C10H13ClN4O3 [P-1] / r2SCAN+rVV10 / mean Bader charge (C): 0.74 e / mean Bader charge (H): 0.14 e / mean Bader charge (O): -1.25 e / mean Bader charge (N): -1.30 e / mean Bader charge (Cl): -0.32 e
Na₂HfSi₂O₇ [P-1] / r2SCAN / mean Bader charge (Na): 0.89 e / mean Bader charge (Hf): 2.81 e / mean Bader charge (Si): 3.32 e / mean Bader charge (O): -1.60 e
Pd2As [Cmc21] / r2SCAN / mean Bader charge (Pd): -0.06 e / mean Bader charge (As): 0.12 e
Hf₂(PO₄)₂(SeO₄) [Cc] / r2SCAN / mean Bader charge (Hf): 2.85 e / mean Bader charge (P): 3.92 e / mean Bader charge (Se): 3.15 e / mean Bader charge (O): -1.39 e
NaSrB12 [Fm-3m] / r2SCAN / mean Bader charge (Na): 0.89 e / mean Bader charge (Sr): 1.55 e / mean Bader charge (B): -0.20 e
Sr-Cu-Ga-Al compound Sr₂Cu₃GaAl₄ [P-4m2] / r2SCAN / mean Bader charge (Sr): 1.33 e / mean Bader charge (Cu): -1.58 e / mean Bader charge (Ga): -1.27 e / mean Bader charge (Al): 0.84 e
lead cerium silver bromide (PbCeAg₂Br₈) [P-1] / r2SCAN+rVV10 / mean Bader charge (Ag): 0.51 e / mean Bader charge (Pb): 1.21 e / mean Bader charge (Ce): 2.03 e / mean Bader charge (Br): -0.53 e
Y3In5S12 [P21/m] / r2SCAN / mean Bader charge (Y): 2.03 e / mean Bader charge (In): 1.44 e / mean Bader charge (S): -1.11 e
NpPO₄ [P2₁/c] / r2SCAN+U / mean Bader charge (Np): 2.32 e / mean Bader charge (P): 3.87 e / mean Bader charge (O): -1.55 e
Sr-Bi compound Sr₅Bi₃ [P6₃/mcm] / r2SCAN+rVV10 / mean Bader charge (Sr): 1.29 e / mean Bader charge (Bi): -2.06 e
europium scandium tin oxide (Eu₂Sc₂Sn₂O) [I4/mmm] / r2SCAN / mean Bader charge (Eu): 1.27 e / mean Bader charge (Sc): 1.54 e / mean Bader charge (Sn): -2.06 e / mean Bader charge (O): -1.51 e
cesium zinc oxide (Cs₂Zn₂O₃) [C2/m] / r2SCAN / mean Bader charge (Cs): 0.80 e / mean Bader charge (Zn): 1.20 e / mean Bader charge (O): -1.34 e